Calculated properties

orthorhombic KNaSe (space group No. 62) was studied in r2SCAN+rVV10, where its second-order elastic constant C44 equals 20.2 GPa, its second-order elastic constant C55 equals 14.7 GPa and its second-order elastic constant C66 equals 17.6 GPa.
Within DFT (r2SCAN), hexagonal ZrCuAuAl (space group No. 186) is found to have a compression modulus of 144 GPa.